First-principles data

## V5W4 (space group #139)
HSE06 results
electronic density of states near the Fermi level (within about 0.4 eV): 0.845 states/eV per atom

## Sr2SbBr (space group R-3m), (11-20) surface, 11.9 Å film
HSE12 results
remark: doubtful: it includes the strain energy of another functional's geometry
specific surface energy: 0.58 J/m2

## AsCu5Sn (space group #123), point defect Ge_As, substituted fraction x = 1/4
r²SCAN results
ΔE_sub: 0.21 eV

## NbRh2Zn (space group #139), point defect Rh_Nb^{0}, 32-atom supercell
r²SCAN results
electronic density of states near the Fermi level (within about 0.4 eV): 0.412 states/eV per atom